{"compound": "SiF₂(CH₃)₂(a) → SiF₂CH₃(a) + CH₃(a) on the tungsten (110) surface", "method": "r2SCAN+rVV10//rev-vdW-DF2", "remark": "not checked against measurements", "surface reaction energy ΔE, each adsorbate in its own cell [eV]": -1.35}
{"compound": "dimerized (100) surface of Si₀.₅Ge₀.₅ with (2×1) periodicity and one hydrogen atom adsorbed on each dimer atom", "system": "Si atom (in SiH2; bonded to 2 H, and to Si and Ge of the surface) of reacted SiH2 (inserted into a surface Ge-Si bond), coverage 0.82 per nm²", "method": "PBEsol ΔSCF on r2SCAN+rVV10 geometries", "remark": "its lab check passed, but had no case like this; one random arrangement of the alloy; other products may be lower", "Si 2p3/2 XPS binding energy referred to the vacuum level of the surface before adsorption and calibrated to a single measured peak [eV]": 104.49, "Si 2p3/2 binding energy shift relative to the substrate peak [eV]": 0.41}
{"compound": "Si₂V", "space_group": "P6₂22, no. 180", "system": "hop of a host Si atom into an adjacent Si vacancy, 2.47 Å jump with fractional vector 0.33, 0.16, 0.33", "method": "r2SCAN", "remark": "not checked against measurements", "saddle-point energy relative to the initial state [eV]": 0.81}
{"compound": "initially bare Rh(111), after adsorbing 1.3 H per nm²", "system": "removal of one surface atom as Rh(g), 0.75 nm² cell", "method": "RPBE//r2SCAN+rVV10", "remark": "not checked against measurements; an upper bound; its electronic state is in doubt; r2SCAN+rVV10's magnetism here may be an artefact", "ΔE_rem (minimum over sites found, any ligands supplied by the surface) [eV]": 6.09}